compound	space group	case	theory	remark	result
trigonal MgCdSTe	P3m1	uniaxial strain ε = +0.5% along [0001]	DFT-r2SCAN	-	V/N 29 Å3/atom
monoclinic Mn3BiI3	Pm	-	PBEsol+DMFT	not the ground state	highest long-lived on-site d-electron moment in the paramagnetic (PM) phase 4.846 μ_B; max. d-shell μ_inst 4.862 μ_B
Al4NAs2Sb	I-4	on the lattice of Ga4NAs2Sb	DFT-PBEsol	-	lowest optical phonon frequency at Γ (imaginary shown as negative) 97.36 1/cm
orthorhombic Pb4GeSn3	Amm2	-0.8% biaxial strain parallel to (010)	r2SCAN+SOC	-	DOS near EF (about ±0.2 eV) 0.112 states/eV per atom; E_strain 0.960 meV per atom; average in-plane stress (tensile positive) -0.537 GPa